Simulation summary

PBEsol gives the (100) surface of Ti2Co2Pd [P4/mbm] (6.7 Å film) a N(E) within ~0.2 eV of EF of 0.913 states/eV per atom.
r²SCAN+SOC predicts that the (110) facet of Pt-Cu compound Pt3Cu [P4/mmm, tetragonal] (t_film = 9.7 Å) has a N(E) within ~0.2 eV of EF of 1.262 states/eV per atom.
r²SCAN+SOC gives the La-Pt-Zn compound La5PtZn4 [P4/mmm, tetragonal] a N(E) within ~0.2 eV of EF of 0.916 states/eV per atom.
PBEsol gives the (110) facet of Zr-Pd-In compound Zr3Pd2In [P4/mmm, tetragonal] (t_film = 6.6 Å) a N(E) within ~0.2 eV of EF of 0.907 states/eV per atom.
r²SCAN gives the (100) facet of Y-Pt-Zn-Al compound YPtZnAl2 [I4mm, tetragonal] (t_film = 10.2 Å) a N(E) within ~0.2 eV of EF of 0.607 states/eV per atom.
HSE06 predicts that the (110) facet of Mg-Nb-Co compound MgNbCo2 [P4/mmm, tetragonal] (t_film = 6.4 Å) has a N(E) within ~0.2 eV of EF of 0.449 states/eV per atom, a DOS spin polarization near EF of -4.59 % and a maximum site-projected spin moment of 1.644 μB.
PBEsol predicts that the (10-10) facet of molybdenum vanadium carbide MoVC2 [P-3m1, trigonal] (t_film = 9.9 Å) has a N(E) within ~0.2 eV of EF of 0.599 states/eV per atom.
HSE06 predicts that the Hf-Ru-Zn compound Hf5Ru4Zn [P4/mmm, tetragonal] has a N(E) within ~0.2 eV of EF of 0.122 states/eV per atom.
r²SCAN+SOC predicts that the (001) surface of La2IrRhB2N2 [P-4m2] (22.5 Å film) has a N(E) within ~0.2 eV of EF of 0.211 states/eV per atom.
HSE06 predicts that the (110) surface of Pt3Pd2 [I4/mmm] (7.8 Å film) has a N(E) within ~0.2 eV of EF of 0.951 states/eV per atom.
SCAN+rVV10 gives the (11-20) facet of calcium scandium boride CaScB4 [P6/mmm, hexagonal] (t_film = 9.5 Å) a N(E) within ~0.2 eV of EF of 0.220 states/eV per atom.
PBEsol predicts that a (010)-oriented film of dichromium boride (Cr2B) (approx. thickness 7 Å, Fe instead of the outermost Cr) has a N(E) within ~0.2 eV of EF of 1.001 states/eV per atom, a DOS spin polarization near EF of -9.23 % and a maximum site-projected spin moment of 1.693 μB.